Within r2SCAN+rVV10, Hf2SnSSe5 [P3m1] is found to have a formation energy from the elements of -1.2 eV/atom.